DFT results

[r2SCAN] Sr4CaSi2Sb in I4/mcm: average volume per atom = 32.3 A^3/atom